DFT results

Formula & Symmetry & System & Theory & Remark & Result \\
\hline
PtHg$_{2}$ & P4/mmm & r2SCAN-relaxed structure & LAK & the lattice has imaginary phonons at 295 K in one or more functionals & product of bulk resistivity and electron mean free path for current along a, with constant mean free path 12.4 ×10⁻¹⁶ Ω m²; product of bulk resistivity and electron mean free path for current along c, with constant mean free path 15.6 ×10⁻¹⁶ Ω m²; resistivity scaling figure of merit ρλ (constant-λ approximation, from orientation-averaged σ) 13.4 ×10⁻¹⁶ Ω m² \\
Hf-substituted perovskite SrTiO$_{3}$ (1 Hf on Ti sites per 4 formula units) & - & monodomain P4 phase in a (001) film, misfit strain u$_{m}$ = -3%, pseudocubic axes a ≤ b, constant-strain conditions, T = 0 K & LDA & the same calculation in r2SCAN+rVV10 missed its lab check; for one orientation of the dopants; the cell is polar, so this may be a frozen ferroelectric's response; omits the quantum motion that keeps real SrTiO3 non-polar & orientationally averaged static dielectric constant 51.9; static dielectric constant perpendicular to the film 39.7; static dielectric tensor component ε$_{aa}$ 58.0; static permittivity ε$_{b}$ 58.0; c-axis static dielectric constant 39.7 \\
clean Ge$_{0.875}$Sn$_{0.125}$(001)-(2×1), coherently strained to the Ge lattice constant (−1.9%) & - & reaction Si2H6(g) → Si2H5* + H* (dissociative adsorption) at the two atoms of one dimer (bare Ge and bare Ge), in-plane supercell area 2.56 nm² & r2SCAN+rVV10 & this method missed its lab check on barriers; one random arrangement of the alloy & activation barrier from the adsorbed state 0.48 eV; apparent activation energy (TS relative to the separated reactants) -0.05 eV; reverse activation energy 1.69 eV; E$_{a}$,overall (largest energy increase from any state to a later one) 0.48 eV \\
reaction Rh(C2H4)2(Cp)* → Rh(C2H4)(Cp)* + C2H4* on Rh(111) precovered with 10.2 O per nm² & - & slab cell with a surface area of 1.57 nm² & harmonic transition-state theory on RPBE//rev-vdW-DF2 & any barrier to entering the layer is left out; may be too fast, as any rise to the separated fragments isn't counted & base-10 logarithm of the reaction probability per incident gas molecule at 300 °C, if not blocked by the layer -13.1 \\
clean Si$_{0.5}$Ge$_{0.5}$(001)-(2×1), coherently strained to the Si lattice constant (−2.0%) & - & reaction GeH4(g) → GeH3* + H* (dissociative adsorption) at the two atoms of one dimer (bare Si and bare Si), in-plane supercell area 2.36 nm² & transition-state theory on rev-vdW-DF2//r2SCAN+rVV10 & r2SCAN+rVV10 missed its lab check on barriers; one random arrangement of the alloy & log10 of the rate coefficient in s⁻¹ for crossing the barrier out of the adsorbed state at 800 °C 9.9; log10 of the rate coefficient in s⁻¹ for crossing the barrier out of the adsorbed state at 1000 °C 10.3 \\
near-interface Si dangling bond with three O neighbours in SiO$_{2}$/Si(001) (model 2) & - & 2.6 Å deep in a-SiO$_{2}$, measured from interface 1 & HSE06 & one site in one model; one charge is only metastable; this method missed its lab check & vertical trap level E$_{T}$ − E$_{V}$(Si) for charge -1 → 0 0.29 eV; relaxation energy after the vertical transition from charge -1 to 0 1.20 eV; 1D configuration coordinate offset ΔQ, charge states 0/-1 2.1 amu^½ Å \\
amorphous In-Ga-Zn oxide (In:Ga:Zn = 1:3:6) & - & O atom (bonded to 1 In, 1 Ga and 1 Zn; 3.43 Å from the defect) at interstitial H (charge -1; as H on metal; nearest metals Ga at 1.6 Å, In at 2.4 Å, Zn at 2.9 Å, Ga at 2.9 Å and Ga at 3.0 Å) & LAK on r2SCAN geometries & such values missed their lab check; a learned potential made the glass; usually not the lowest form at this charge & ¹⁷O quadrupole coupling constant (C_Q) 5.48 MHz \\
one F atom replacing one O atom in amorphous Ga-Zn oxide (Ga:Zn atomic ratio 1:1) & - & at the oxygen site bound to gallium at 1.80 and 1.83 Å and to zinc at 1.95 Å before defect formation & DD-PBE0 & a learned potential made the glass; not checked against measurements; one site in one model & ΔE$_{rxn}$ of O vacancy filling (½F$_{2}$ reference, charge 0 → +1, E$_{F}$ = E$_{C}$, negative when favored) -3.30 eV; ΔE$_{rxn}$ of O vacancy filling (½F$_{2}$ reference, charge +2 → +1, E$_{F}$ = E$_{C}$, negative when favored) -5.72 eV \\
amorphous Si$_{3}$N$_{4}$ with 4.3×10¹⁴ cm⁻² NH$_{2}$ and 4.3×10¹⁴ cm⁻² NH & - & reaction WCl5 → WCl5* (in which the surface's Si-N bond parts), 1.16 nm² slab cell, gas phase at 10 Pa & transition-state theory on HSE06-D3(BJ)//r2SCAN+rVV10 & r2SCAN+rVV10 missed its lab check on sticking probabilities; includes a surface proton's move; its edge-sharing tetrahedra may be unusually reactive; one patch of a glass that a learned potential made; the slab has a lower form; with estimated vibrations & log10 of the rate constant from the adsorbed state in s⁻¹ at 250 °C 0.9 \\
ligand-transfer intermediate in the gas-phase reaction AlF$_{3}$ + BCl$_{3}$ → AlClF$_{2}$ + BCl$_{2}$F & - & singlet, with both the reactant and the product bonds & r2SCAN-D4//ωB97X-D3(BJ) & not checked against measurements & 298 K enthalpy referenced to the isolated reactants -73.2 kJ mol⁻¹ \\
gaseous ClCO⁻ & - & singlet, in loosely held pieces, anion of: chloroformyl radical & ωB97X-D3(BJ) & - & C–O interatomic distance 1.131 Å; C–Cl interatomic distance 3.057 Å; bond angle ∠(Cl–C–O) 100 deg \\
zinc-blende SiC & - & $\mathrm{N_{i}}$ center, 3C polytype, charge 0, spin 1/2, about C2v symmetry, nucleus: N with 1 C at 1.38 Å and 2 Si at 1.70 Å, part of the defect, 1.38 Å from the atom with the most spin & HSE06 & - & ¹⁴N Fermi contact hyperfine constant -2.41 MHz; ¹⁴N anisotropic hyperfine constant b (A∥ = a + 2b) 4.33 MHz; ¹⁴N NQCC -4.32 MHz; EFG asymmetry parameter η 0.31; Voronoi spin population of the atom 0.068 electrons; l = 1 component of the spin population in the atom's PAW sphere 0.039 electrons \\
monoclinic HfO$_{2}$ & - & $\mathrm{Te_{O}}$ center, oxygen site having 4 hafnium neighbours, mean distance 2.20 Å, excess of spin-up over spin-down worth 1 μB at charge +3 and 0 μB at charge +2, charge +2 relaxed to a metastable form & HISS & it has rearranged away from the named sites; one charge is never the lowest (negative U); the host also self-traps holes; such values missed their lab check & E$_{em}$ for hole capture at q = +2 (vertical, if radiative) 1.63 eV; vertical hole photoionization energy of the defect in charge state +3 4.36 eV \\
zircon-type HfSiO$_{4}$ & - & $\mathrm{Ge_{Hf}}$ center, minimum-energy configuration at every charge state & r2SCAN & not checked against measurements & lowest principal value of the force dipole tensor at defect charge q = -2, Fermi level at the top of the valence band (positive when it dilates the crystal) 15.9 eV; second-largest principal value of the elastic dipole tensor P$_{ij}$ at q = -2 with the Fermi level at the valence band edge (positive sign for expansion) 15.9 eV; highest principal component of the elastic dipole tensor, P$_{max}$ (charge state -2, Fermi level at the valence band maximum, positive for expansion of the host) 19.3 eV \\
amorphous SiO$_{2}$ with 4.1 OH/nm² & - & reaction O-H* + AlEt3 → O-AlEt2* + C2H6 (AlEt3 = triethylaluminium), 1.45 nm² slab cell, gas phase at 10 Pa & transition-state theory on rev-vdW-DF2//r2SCAN+rVV10 & this method missed its lab check on sticking probabilities; one patch of a glass that a learned potential made; the slab has a lower form & Arrhenius activation energy of the reaction from the adsorbed state at 250 °C 0.08 eV; log10 of the rate constant from the adsorbed state in s⁻¹ at 250 °C 12.6; log10 of the reverse rate constant in s⁻¹ at 250 °C -5.9; log10 of the reactive uptake coefficient at 250 °C 0.0 \\
Ru2Al3 & I4/mmm & Os2Al3-type structure, in tension along [001], other stresses relaxed & r2SCAN & - & ε$_{trans}$ (⊥ load, ⊥ [100]) at ε$_{axial}$ = +1% -0.3 %; ε$_{trans}$ (⊥ load, ⊥ [100]) at ε$_{axial}$ = +2.5% -0.6 %; ε$_{trans}$ (⊥ load, ⊥ [100]) at ε$_{axial}$ = +5% -1.2 %; ε$_{trans}$ (⊥ load, ⊥ [100]) at ε$_{axial}$ = +7.5% -1.8 %; ε$_{trans}$ (⊥ load, ⊥ [100]) at ε$_{axial}$ = +10% -2.3 %; ε$_{trans}$ (⊥ load, ⊥ [100]) at ε$_{axial}$ = +12.5% -2.8 % \\
gas-phase ion-pair formation e⁻ + AlH2(SiMe3) → AlH2⁻ + SiMe3⁺ + e⁻ & - & - & B2GP-PLYP-D3(BJ)//ωB97X-D3(BJ) & not checked against measurements & thermochemical threshold at 0 K 8.12 eV \\
gas-phase dissociation TaCpCl4⁻ → TaCl4⁻ + Cp & - & - & ωB97M-V//ωB97X-D3(BJ) & not checked against measurements; a ground state's spin is unsure & reaction energy for dissociation at 0 K 3.39 eV \\
amorphous InGaZnO4 (cooled at 270 K/ps) & - & Zn atom (bonded to 4 O at 1.87 to 2.03 Å), defect-free, quenched sample 1 & LAK on r2SCAN geometries & such values missed their lab check; a learned potential made the glass & C_Q (e²qQ/h) of ⁶⁷Zn 22.3 MHz \\
atomic bromine adsorbed on the silicon-terminated (111) surface of C54-phase TiSi$_{2}$ precovered with 8.8 silicon atoms per square nanometer & - & slab cell with a surface area of 1.36 nm² & rev-vdW-DF2 & - & minimum adsorbate–surface Br–Si distance 2.26 Å \\
ZB GaAs & - & $\mathrm{Zr_{Ga}}$ center & HSE06 & spin-orbit coupling matters here, and is left out; less sure for a partly filled d or f shell; this method missed its lab check & (0/+1) thermodynamic transition level above the valence band edge 1.05 eV; (0/+1) thermodynamic transition level below the conduction band edge 0.31 eV \\
wurtzite AlN & - & $\mathrm{Ru_{Al}}$ center, charge state +1, free-carrier scattering neglected, defect concentration 1 × 10²⁰ cm⁻³, directionally averaged & r2SCAN + T-matrix and Boltzmann transport & this method missed its lab check on dopants that give free carriers; the defect's scattering is probably a little low & lattice thermal conductivity (LTC) at T = 200 K 178 W/(m K); lattice thermal conductivity (LTC) at T = 400 K 105 W/(m K); lattice thermal conductivity (LTC) at T = 600 K 76.0 W/(m K) \\
a Si vacancy near the interface of HfO2 on Si(001) & - & 8.5 Å into the Si from interface 1, the upper (001) face of Si against HfO2, at a site bonded to 4 Si & HSE06 & one site in one model; one charge is only metastable; this method missed its lab check & vertical trap level E$_{T}$ − E$_{V}$(Si) for charge +2 → +1 -0.02 eV; relaxation energy after the vertical transition from charge +2 to +1 0.20 eV; vertical trap level E$_{T}$ − E$_{V}$(Si) for charge +1 → +2 -0.40 eV; relaxation energy after the vertical transition from charge +1 to +2 0.19 eV; 1D configuration coordinate offset ΔQ, charge states +2/+1 3.8 amu^½ Å \\
interstitial W inside the layer in free-standing monolayer 2H-WS2 & - & - & dielectric-dependent range-separated hybrid r2SCAN & the same atoms are lower as another defect; such values missed their lab check & (0/+1) thermodynamic transition level above the valence band edge 0.50 eV; (0/+1) thermodynamic transition level below the conduction band edge 2.43 eV; (+1/0) charge transition level relative to the vacuum level -5.94 eV; (-1/0) thermodynamic transition level above the valence band edge 2.75 eV; (-1/0) thermodynamic transition level below the conduction band edge 0.18 eV; (0/-1) charge transition level relative to the vacuum level -3.69 eV \\
amorphous In-Zn oxide (In:Zn = 1:1) & - & In atom (bonded to 6 O; to 5 O without the defect; 2.61 Å from the defect) at interstitial H (charge -1; as a hydroxyl; nearest metals Zn at 2.2 Å, Zn at 2.4 Å, In at 2.6 Å, In at 2.6 Å and In at 2.7 Å) & HSE06 on r2SCAN geometries & such values missed their lab check, which had only other elements; a learned potential made the glass; metals trap two of the electrons, and in HSE06 such forms are almost never as stable as charge +1; includes a lasting rearrangement of the glass & ¹¹⁵In NMR quadrupolar coupling parameter C_Q -162 MHz \\
Ag substituting for W in free-standing monolayer 2H-WSe$_{2}$ & - & - & HSE06 & - & q at E$_{F}$ = E$_{VBM}$ + E$_{g}$/2 0.00 e; highest thermodynamically stable charge state 1 e; minimum stable defect charge q$_{min}$ -1 e \\
B-Ta$_{2}$O$_{5}$ & - & $\mathrm{C_{i}}$ center & r2SCAN with HSE06 band edges & a lower state may be missing; such peaks were too low in GaN & luminescence band maximum for radiative capture of a hole by the defect with charge -2 2.53 eV \\
clean (111) surface of copper & - & inhibitor layer of aniline (bound by aniline → C6H6N* + ½ H2), in-plane cell area 1.48 nm² & RPBE//r2SCAN+rVV10 & r2SCAN+rVV10 missed its lab check on layers' densities and losses; the full layer is unfavourable at 200 °C and 100 Pa & maximum coverage before sites run out or added molecules gain over 0.5 eV less than the first 4.0 molecules per nm² \\
Li2Ni12P7 & P-6 & r2SCAN structure & r2SCAN & - & areal ballistic conductance for transport normal to the (0001) plane 0.545 ×10¹⁵ S/m²; areal ballistic conductance for transport normal to the (10$\bar{1}$0) plane 0.335 ×10¹⁵ S/m²; areal ballistic conductance for transport normal to the (11$\bar{2}$0) plane 0.335 ×10¹⁵ S/m²; areal ballistic conductance for transport normal to the (10$\bar{1}$1) plane 0.509 ×10¹⁵ S/m² \\
indium zinc oxide (amorphous, 1 In per 5 Zn) & - & Zn atom (bonded to 4 O at 1.95 to 2.00 Å) (the higher in coupling of 2 such), defect-free, melt-quenched sample 1 & LAK on r2SCAN geometries & such values missed their lab check; a learned potential made the glass & C_Q (e²qQ/h) of ⁶⁷Zn 14.4 MHz \\
neutral Mg atom interacting with a neutral Cl atom in vacuum & - & μ < 0 if Cl is δ−, lowest-energy electronic solution found & scalar-relativistic r2SCAN & - & μ at 0.4 Å separation -1.09 D; μ at 0.45 Å separation -0.80 D; μ at 0.5 Å separation 0.05 D; μ at 0.6 Å separation -0.07 D; μ at 0.7 Å separation 0.31 D; μ at 0.8 Å separation 0.84 D \\
MgO & Fm-3m & Pd on Mg's site, in its lowest form at each charge & r2SCAN & the supercell may bias an open shell's anisotropy; not checked against measurements & lowest principal value of the force dipole tensor at defect charge q = +1, Fermi level at the top of the valence band (positive when it dilates the crystal) 2.2 eV; second-largest principal value of the elastic dipole tensor P$_{ij}$ at q = +1 with the Fermi level at the valence band edge (positive sign for expansion) 2.2 eV; highest principal component of the elastic dipole tensor, P$_{max}$ (charge state +1, Fermi level at the valence band maximum, positive for expansion of the host) 8.0 eV \\